{"compound": "GaAs", "system": "silicon atom occupying an arsenic lattice site neighboring an interstitial lithium atom, energetically preferred configuration in each charge state", "method": "HSE", "relaxation volume in charge state 0 [Å³]": 6.2, "slope of the defect formation energy versus biaxial strain in the (001) plane (tensile positive) for charge state 0 [meV/%]": -32, "minimum ∂E_form/∂ε over orientations, uniaxial tension along [110] with lateral relaxation, charge state 0 [meV/%]": -18, "strain derivative of the defect formation energy for uniaxial stress along [110] (tensile strain positive), charge state 0, maximum over defect orientations [meV/%]": -14}
{"compound": "hydroxylated α-cristobalite SiO₂(101) (single silanols, 4.9 OH/nm²)", "system": "band of the symmetric C-H stretch of CH2 bonded to two C (2 modes per cell) at the reacting site after the step O-H* + SiMe3(NC4H8) → O-SiMe2(NC4H8)* + CH4, 1.6 nm² per periodic cell", "method": "rev-vdW-DF2", "remark": "not checked against measurements; the product may have lower forms", "infrared band strength per cell for out-of-plane polarisation [km/mol]": 4.1}
{"compound": "Aurivillius-phase SrBi₂Ta₂O₉", "space_group": "#36", "system": "indium atom occupying a bismuth lattice site, μ_i = μ_i(pure element) for every species", "method": "HSE", "remark": "a lower state may be missing; not checked against measurements", "formation energy at the VBM for charge state -2 [eV]": 6.55}
{"compound": "amorphous In-Ga-Zn-O (In:Ga:Zn = 3:2:1)", "system": "In atom (bonded to 5 O at 2.07 to 2.29 Å), quenched, defect-free, sample ID 3", "method": "r²SCAN", "remark": "such values missed their lab check, which had only other elements; a learned potential made the glass", "¹¹⁵In quadrupolar coupling constant C_Q [MHz]": 220, "η (EFG)": 0.75}
{"compound": "*Hf(NH₂)F₄ → *Hf(NH)F₄ + *H on the Hf/N-terminated HfN(100) facet", "method": "optB88-vdW//rev-vdW-DF2", "remark": "this method puts whole depositions too far uphill", "energy change of the surface reaction, each species adsorbed on its own [eV]": -0.45}
{"compound": "bare (0001) β-Si₃N₄", "system": "surface Si atom (bonded to 3 N, and to Co of the adsorbate; 0.2 Å below the adsorbate-free surface's top heavy atom) beside intact adsorbed CoCp(CO)2, coverage 0.67 × 10¹⁴ cm⁻²", "method": "r²SCAN ΔSCF on r²SCAN+rVV10 geometries", "remark": "its lab check passed, but had no case like this; the surface is metastable, as it has a lower form", "Si 2p3/2 core ionization energy (relative to the vacuum level of the surface with no adsorbate, calibrated using one experimental peak) [eV]": 106.68, "binding energy offset of the silicon 2p3/2 photoemission peak from the substrate's own peak [eV]": -0.13, "initial-state part of BE(Si 2p3/2) − BE(substrate Si 2p3/2) [eV]": 0.28, "Si 2p3/2 final-state shift vs. the substrate line [eV]": -0.41}
{"compound": "clean W(110) surface after addition of 7.1 O/nm²", "system": "recoil ejection of W from the surface, surface-normal outward recoil, W with 10 W-W / 2 W-O bonds to the surface, 1.15 Å below the topmost atom, lateral cell 0.85 nm², 0 K", "method": "PBEsol on r²SCAN geometries", "remark": "the same calculation in r2SCAN missed its lab check on differences between elements' cohesive energies; may be of another electronic state than r2SCAN's; the free atom's calculated spin isn't the real one's", "unrelaxed binding energy of W (cost of removal as a neutral atom, all atoms fixed) [eV]": 12.61}
{"compound": "polar orthorhombic (Pca21) Hf0.75Zr0.25O2 with Ti on 3.12% of the cation sites", "system": "stress-free, one quasi-random Hf23Zr8TiO64 cell", "method": "GGA-PBEsol", "remark": "not checked against measurements", "B_H [GPa]": 211, "Hill average of the shear modulus, μ_H [GPa]": 109}
{"compound": "monoclinic Ga₂O₃", "system": "beryllium atom occupying a gallium lattice site neighboring a calcium atom occupying a gallium lattice site, charge -1, spin 1/2, on the Ga site with 4 O at a mean 1.84 Å and the Ga site with 6 O at a mean 2.00 Å, about C1 symmetry, nucleus: Ca with 6 O at 2.15 to 2.35 Å, part of the defect, 2.33 Å from the atom with the most spin", "method": "r²SCAN on HSE06 geometries", "remark": "the isotropic part lacks core polarization", "isotropic ⁴³Ca hyperfine coupling a [MHz]": 2.31, "anisotropic ⁴³Ca hyperfine constant b (A∥ = a + 2b) [MHz]": -0.38}
{"compound": "R3m γ-InSe with 3.12% Zn_In (Zn concentration 5.3×10²⁰ cm⁻³)", "system": "bulk layered host, neutral dopants in periodic supercell geometry at the site neighboring 3 Se and 1 In (bottom half of the layer in z), lattice held at undoped r2SCAN+rVV10 values, site sym. 3m, w/o SOC", "method": "r²SCAN on r²SCAN+rVV10 geometries", "remark": "not checked against measurements; another form is close in energy, and other methods may prefer it", "doped-to-undoped band velocity ratio at the Fermi surface, corrected for supercell band folding": 0.98, "spectral weight of the unfolded band at the Fermi surface [%]": 80, "Zn contribution to the band at the Fermi level [%]": 3.5, "projected weight of the undoped band on the atom to be replaced, at the Fermi surface [%]": 0.9}
{"compound": "diffusion of subsurface H toward the stepped Rh(211) surface", "system": "hydrogen at 1.4 atoms/nm², resurfacing from the most favorable site at most 2.15 Å deep to the most favorable surface site", "method": "rev-vdW-DF2", "remark": "this method missed its lab check", "overall energy barrier without zero-point correction [eV]": 0.08, "shift in activation energy due to zero-point vibrations [eV]": 0.05, "frequency factor at 300 °C [s⁻¹]": 7.5e+12}
{"compound": "unbroken Si–O bond near the interface of HfO₂/SiO₂ on (110) silicon", "system": "1.0 Å into the amorphous SiO2 from interface 1, the upper (110) face of Si against SiO2, total charge 0, reaction: among the atoms of Si-O + H2, a step that breaks H-H and forms O-H and Si-H", "method": "r²SCAN + transition-state theory with a kT/h prefactor", "remark": "one path at one site in one model; a more direct path may be much lower; may include a change elsewhere in the stack; not checked against measurements", "log10(k_reverse [s⁻¹]) at 125 °C, incl. ZPE": 8.6, "log10(k_reverse [s⁻¹]) at 400 °C, incl. ZPE": 10.6}
{"compound": "initially clean TiN(100) in which N is replaced by 2 O, 1.4 per square nanometre", "system": "recoil ejection of TiO2 from the surface, outward-normal kick to the whole TiO₂ group incl. shared ligands, 4 Ti-N and 4 O-Ti bonds to the surface, Ti 1.65 Å below the highest atom, 0.71 nm² cell, 0 K", "method": "RPBE on r²SCAN geometries", "remark": "not checked against measurements", "single-point removal energy of neutral TiO₂ with no geometry optimization [eV]": 9.76}
{"compound": "V_As–F complex near the interface of Al₂O₃ with As-terminated In₀.₅Ga₀.₅As(001)", "system": "1.1 Å deep in In₀.₅Ga₀.₅As, interface 1, top As-terminated In₀.₅Ga₀.₅As(001)/Al₂O₃ interface", "method": "HISS", "remark": "one site in one model; not checked against measurements", "passivation energy ΔE_pass w.r.t. molecular F₂ at E_F − E_VBM = E_g/2 in In₀.₅Ga₀.₅As (< 0 if exothermic) [eV]": -5.07, "ΔE_r of passivation by HF releasing 1/2 H₂ (ΔE_r < 0 exothermic), E_F = midgap of In₀.₅Ga₀.₅As [eV]": -2.03}
{"compound": "4H-SiC", "system": "arsenic atom occupying a silicon lattice site neighboring a vanadium atom occupying a silicon lattice site, energetically preferred configuration in each charge state", "method": "DD-r²SCAN", "remark": "not checked against measurements", "relaxation volume in charge state +1 with the Fermi level at the valence band maximum [Å³]": 5.6, "relaxation volume for q = +1, E_F at the CBM [Å³]": 6.1, "change in formation energy per unit tensile biaxial strain in the (001) plane for charge state +1 with the Fermi level at the valence band maximum [meV/%]": -212, "strain derivative of the defect formation energy for uniaxial stress along [100] (tensile strain positive), charge state +1, E_F at the VBM, minimum over defect orientations [meV/%]": -95, "strain coefficient of the formation energy (tension positive) for uniaxial loading along [100] with free lateral relaxation, most positive over orientations, charge +1, Fermi level at E_V [meV/%]": -79}
{"compound": "uncovered (1̄11) face of HfO₂ in the monoclinic phase", "system": "one impact of a neutral 25 eV Xe atom, impacting along the normal, in-plane distances 0.80 Å from O (1.2 Å below the top) and 1.59 Å from Hf (1.2 Å below the top), at 0 K, when the force on the projectile peaks", "method": "r²SCAN", "remark": "not checked against measurements; one trajectory, not a mean", "E_pot relative to the resting slab plus the isolated projectile [eV]": 12.21}